DFT results

crystal & case & theory & remark & passivation reaction energy (negative if exothermic) exchanging atoms with α-rhombohedral B and Si (Fermi level at mid-gap of Si) [eV] \\
\hline
B_Si at a Si dangling-bond site backed by three Si atoms near the Si(001)/Al$_{2}$O$_{3}$ interface & in the silicon, 0.9 Å away from interface 1 with Al$_{2}$O$_{3}$, top (001) face & HSE06 hybrid DFT & one site in one model; not checked against measurements & 0.32 \\